DFT results

Calculations on In₃GaAl₂N₆ [P3m1, trigonal] (uniaxial strain ε = +0.8% along [112̄0]) with DFT-PBE yield an energy relative to the unstrained cell of 0.491 meV/atom and a uniaxial stress, positive in tension of 1.535 GPa.